| Formula | Symmetry | Functional | Result |
|---|---|---|---|
| orthorhombic La2N3Ni | Immm, #71 | r2SCAN | magnetisation 0.13 T; spin polarisation at Fermi level -82 % |
| orthorhombic Eu2Na3Sb3Sr | Amm2, #38 | r2SCAN+rVV10 | magnetisation 0.59 T |
| monoclinic C6H10Cl2CuN14 | P2_1/c, #14 | r2SCAN+rVV10 | magnetisation 0.033 T |
| cubic Cu3GdMn4O12 | Im-3, #204 | r2SCAN+U | magnetisation 0.18 T; spin polarisation at Fermi level 100 % |
| trigonal NaO6RhTe | P-31c, #163 | r2SCAN | magnetisation 0.20 T; spin polarisation at Fermi level -100 % |
| trigonal Cl6CsNaPu | P-31c, #163 | r2SCAN+rVV10 | magnetisation 0.15 T |
| Co2Pd2Pt | Immm | r2SCAN | magnetisation 0.89 T; spin polarisation at Fermi level -62 % |
| tetragonal Cr2MnV | I4/mmm, #139 | r2SCAN | magnetisation 0.029 T; spin polarisation at Fermi level 10 % |
| rhombohedral Ag2CeI6K | R-3, #148 | r2SCAN+U | magnetisation 0.026 T |
| tetragonal AsCr2O6 | P4_2/mnm, #136 | r2SCAN+U | magnetisation 0.68 T; spin polarisation at Fermi level 100 % |
| rhombohedral Co9NbTi2 | R-3m, #166 | r2SCAN | magnetisation 0.87 T; spin polarisation at Fermi level -42 % |
| orthorhombic MgS4ScTi | Imma, #74 | r2SCAN | magnetisation 0.080 T; spin polarisation at Fermi level 100 % |
| LaMgSi | P4/nmm | r2SCAN | magnetisation 0.13 T; spin polarisation at Fermi level 0.0 % |
| tetragonal FePd7 | I4/mmm, #139 | r2SCAN | magnetisation 0.57 T; spin polarisation at Fermi level -59 % |
| monoclinic AlCrF6In | C2, #5 | r2SCAN+U | magnetisation 0.32 T |
| trigonal PSi6V10 | P-31m, #162 | r2SCAN | magnetisation 0.055 T; spin polarisation at Fermi level -12 % |
| orthorhombic AuMn2Pd5 | Pbam, #55 | r2SCAN | magnetisation 0.90 T; spin polarisation at Fermi level -33 % |
| tetragonal AmO10Th4 | I4/mmm, #139 | r2SCAN | magnetisation 0.27 T; spin polarisation at Fermi level 100 % |
| tetragonal CoMn4Pt15 | P4/mmm, #123 | r2SCAN | magnetisation 0.85 T; spin polarisation at Fermi level 20 % |
| monoclinic Fe3O8Te | P2, #3 | r2SCAN+U | magnetisation 0.37 T |
| monoclinic Ce2Na3Te6Th | C2/m, #12 | r2SCAN+rVV10 | magnetisation 0.079 T; spin polarisation at Fermi level 73 % |
| tetragonal FeNi2W | I-4m2, #119 | r2SCAN | magnetisation 0.28 T; spin polarisation at Fermi level -55 % |
| orthorhombic BaEu2O5V | Immm, #71 | r2SCAN+U | magnetisation 1.34 T; spin polarisation at Fermi level 100 % |
| tetragonal CSb2Sc2Y2 | I4/mmm, #139 | r2SCAN | magnetisation 0.091 T; spin polarisation at Fermi level -1 % |